Calculated properties

compound & symmetry & system & functional & remark & result \\
\hline
1T-ZrS₂ & P-3m1, trigonal & missing Zr atom & HSE06 & - & (+2/0) defect level above the top of the valence band 0.00 eV; (+2/0) defect level below the bottom of the conduction band 1.71 eV; (0/-2) defect level above the top of the valence band 1.09 eV; (0/-2) defect level below the bottom of the conduction band 0.63 eV; (-2/-4) defect level above the top of the valence band 1.47 eV; (-2/-4) defect level below the bottom of the conduction band 0.24 eV \\
beta-Ga₂O₃ & - & substitutional Mg impurity at the Ga site adjacent to a substitutional Ca impurity at the Ga site & PBE0 & the host may rearrange around Ca_Ga–Mg_Ga(+1) & (+1/0) defect level above the top of the valence band 1.05 eV \\
Al8 C3 N4 & R-3m, rhombohedral & dilute Te solute & r2SCAN & it replaces N & enthalpy of dissolution per solute atom at saturation 3.06 eV; volume change 22.6 Å³ per solute atom \\
Ru1 S1 Se1 & P2₁3, cubic & (111) surface, top layer 3 Se, then S, from the bulk band edges & r2SCAN & - & electron affinity 5.70 eV \\